Calculated properties

[DFT-r2SCAN] amorphous InGaZnO4 (a-InGaZnO4), O atom (bonded to 3 In and 1 Zn; 3.17 Å from the defect) at interstitial H (charge -1; as a hydroxyl; nearest metals Zn at 2.2 Å, Ga at 2.2 Å, Ga at 2.6 Å, Zn at 2.8 Å and In at 3.1 Å) (remark: such values missed their lab check; a learned potential made the glass; metals trap two of the electrons, and in HSE06 such forms are almost never as stable as charge +1; includes a lasting rearrangement of the glass; the sign means little, as η is near 1): C_Q(¹⁷O) = 3.98 MHz, asymmetry parameter of the nuclear quadrupole interaction = 0.91